Al$_3$Rh$_2$Mn (space group P4/mmm, No. 123) by r2SCAN meta-GGA -> density of states within about 0.2 eV of the Fermi energy 0.265 states/eV per atom, electron spin polarization in an energy window around E$_F$ 6.30 %, largest local spin magnetic moment μ$_{spin}$ 2.992 Bohr magnetons